DFT results

* stannite CFTS, (100) facet, 8.1 Å thick: HSE06 hybrid DFT (remark: not the ground state; doubtful) calculated energy band gap 0.4 eV [experimental value: bulk Cu2FeSnS4 (I-42m): band gap 1.3 eV]
* Sc₂ZrAl₅ intermetallic (I4/mmm), (100) facet, 4.1 Å thick: HSE06 hybrid DFT calculated energy band gap 0.0 eV
* potassium sodium phosphide KNa₂P (Pmmn), (010) facet, 12.8 Å thick: HSE12 calculated energy band gap 1.1 eV
* Zr₂Nb intermetallic, (100) film, ~8 Å thick, outermost Nb replaced by Mo: HSE06 hybrid DFT calculated energy band gap 0.0 eV
* cobalt phosphosulfide (P2₁/c), (110) facet, 11.3 Å thick: HSE06 hybrid DFT calculated energy band gap 0.4 eV [experimental value: bulk CoPS (pyrite-type derivative, tetragonal): band gap 0.4 eV (298 K)]
* Co₂NiCu intermetallic (P3m1), (11-20) facet, 4.9 Å thick: DFT (PBEsol) calculated energy band gap 0.0 eV
* silver gold gallium fluoride Ag₂AuGaF₆ (C2/m), (010) facet, 12.8 Å thick: r2SCAN meta-GGA calculated energy band gap 1.8 eV
* barium manganese germanide BaMn₂Ge₂ (I4/mmm), (100) facet, 4.0 Å thick: DFT (PBEsol) calculated energy band gap 0.0 eV
* silver zinc gallium sulfide AgZn₂GaS₄, (100) film, thickness ≈ 11 Å, indexed as {110} in the underlying tetragonal cell, O substituted for the outermost S: HISS+SOC calculated energy band gap 3.6 eV
* Zr2MnRh, (110) film, about 11 Å thick, with Fe for the outermost Mn: HSE12 calculated energy band gap 0.0 eV
* CaZn2Si2 (I4/mmm): HSE06 hybrid DFT calculated energy band gap 0.0 eV
* CaCuAl intermetallic (Pnma), (100) facet, 3.5 Å thick: HSE06 hybrid DFT calculated energy band gap 0.0 eV
* Hg3 S1 Te2 (I-4m2): N12-SX calculated energy band gap 0.0 eV
* YCu₄Zn₂ intermetallic (I4/mmm), (100) facet, 9.5 Å thick: HISS calculated energy band gap 0.0 eV
* Pd6MgIn (Cmmm): vdW-DF3-opt2 calculated energy band gap 0.0 eV
* K₂NaBi intermetallic (P6₃/mmc), (10-10) facet, 4.9 Å thick: HSE06 hybrid DFT calculated energy band gap 0.4 eV
* C6 Co2 N1 P5 Sr6 (Pm): evGW0@PBEsol calculated energy band gap 1.2 eV
* Cl1 O3 Se1 Sm1 (Pnma): r2SCAN meta-GGA calculated energy band gap 1.2 eV
* NiCu₂Zn₃ intermetallic (P-3m1), (10-10) facet, 10.6 Å thick: r2SCAN+rVV10 calculated energy band gap 0.0 eV
* scandium indium selenide Sc₃In₂Se₆ (C2/m), (010) facet, 5.8 Å thick: r2SCAN meta-GGA calculated energy band gap 0.0 eV
* Ti7Mn2 (C2/m), (001) surface, 17.9 Å film: HSE06 hybrid DFT calculated energy band gap 0.0 eV
* La₃Cu intermetallic (Imm2), (100) facet, 5.4 Å thick: DFT (PBEsol) calculated energy band gap 0.0 eV
* Ag2 B1 Ga1 O4 (I-4), (100) facet, 9.7 Å thick: HSE06 hybrid DFT calculated energy band gap 2.2 eV
* PtCu₂ intermetallic (I4₁/amd), (101) facet, 10.9 Å thick: DFT (PBEsol) calculated energy band gap 0.0 eV